Simulation summary

Mg2PdAu6 (C2/m), (010) surface, 3.9 Å film by r2SCAN -> electron work function 4.6 eV
SnGe₂(001) slab (Cmcm, #63), 10.3 Å film, hydrogen-capped by r2SCAN -> electron work function 4.0 eV
BaAg2Bi2 (P4/nmm), (100) surface, 4.9 Å film by HSE06 -> electron work function 3.4 eV
YTaN2 (R-3m), (10-10) surface, 3.7 Å film by N12 -> electron work function 3.1 eV
NbRh₂Al₃(110) slab (P4/mmm, #123), 8.3 Å film by HSEsol+SOC -> electron work function 4.5 eV
MgPtIn, (110) film, about 11 Å thick by TM -> electron work function 4.0 eV
Pd₄BiAs₃(010) slab (Imm2, #44), 12.0 Å film by r2SCAN -> electron work function 5.1 eV
RuRh₂Co(112̄0) slab (R3̄m, #166), 4.0 Å film by r2SCAN (remark: doubtful) -> electron work function 4.4 eV
CaPtAl₂(112̄0) slab (R3m, #160), 10.8 Å film by HSE06 -> electron work function 4.0 eV
Zr₂Co₂Au(100) slab (P4/mbm, #127), 10.3 Å film by r2SCAN -> electron work function 3.6 eV
1T-TaTe2 (P-3m1), sheet, 1 layer by LDA -> electron work function 4.6 eV
Zr₂Co₃Al(101̄0) slab (P6₃/mmc, #194), 13.1 Å film by r2SCAN -> electron work function 3.8 eV
PtNiSi (P4/nmm), (001) surface, 12.0 Å film by HSE06 -> electron work function 4.9 eV
TaNb₂Mo₃(100) slab (Pmma, #51), 9.1 Å film by PBEsol -> electron work function 4.6 eV
Cu₅In(101̄0) slab (P6̄2m, #189), 11.9 Å film by r2SCAN+D3(BJ)-ATM -> electron work function 4.5 eV
CrSi(100) slab (P4/nmm, #129), 10.5 Å film by PBEsol -> electron work function 4.6 eV [measured: CrSi (P213): work function = 3.47 eV (298 K)]
Zr₃TiSe₂Te₆ (P2/m, #10), ultrathin sheet, 1 layer by HSE06+D3(BJ) -> electron work function 4.9 eV
IrRhZn₄Si₂, (112̄0)-cut slab, about 8 Å thick, with Pt for the outermost Ir by r2SCAN -> electron work function 4.7 eV
ThAsS(100) slab (P4/nmm, #129), 4.0 Å film by PBEsol -> electron work function 4.5 eV
BaTiH₄(112̄0) slab (R3̄m, #166), 3.4 Å film by PBEsol -> electron work function 2.0 eV
Sc₄Co₂Au(0001) slab (R3̄m, #166), 14.2 Å film by PBEsol -> electron work function 2.8 eV
LaPtAs (P-6m2), (11-20) surface, 8.7 Å film by N12 -> electron work function 3.3 eV
GeSiCSn (Pmm2), (100) surface, 9.0 Å film by r2SCAN -> electron work function 4.8 eV
CaMg₃Zn(010) slab (P2₁/m, #11), 8.5 Å film by PBEsol -> electron work function 3.4 eV
LaZnSi (I41md), (110) surface, 4.5 Å film by HSE06 -> electron work function 3.1 eV
TaCo₄Al₅(110) slab (P4/mmm, #123), 4.0 Å film by r2SCAN -> electron work function 4.6 eV
Y6In2N (Fm-3m), (111) surface, 22.1 Å film by r2SCAN -> electron work function 3.6 eV
La₂Sc₄Ge₃O₂(101) slab (I4/mmm, #139), 4.2 Å film by r2SCAN+rVV10 -> electron work function 2.7 eV
TiPdNiAl(110) slab (F4̄3m, #216), 6.4 Å film by r2SCAN -> electron work function 4.2 eV
Ti₃RhZn₂(110) slab (P4mm, #99), 6.6 Å film by r2SCAN -> electron work function 4.6 eV
Ba₅Bi₂O₂(010) slab (C2/m, #12), 8.3 Å film by PBEsol -> electron work function 2.4 eV
ZrTiGeSi₃(100) slab (C2, #5), 8.7 Å film by WC -> electron work function 3.9 eV